Task: estimate the RPBE on rescaled rev-vdW-DF2 geometries result for one bromine atom incorporated substitutionally on the silicon sublattice of TiSi₂ (C54 phase) 4.6 Å below the Si/Ti-terminated (131) surface (axes a < b < c) (remark: the same calculation in rev-vdW-DF2 missed its lab check on pure metals).
Answer: substitution energy of Br for Si (Br referenced to gas-phase HBr minus ½ H₂, Si to solid Si) 2.40 eV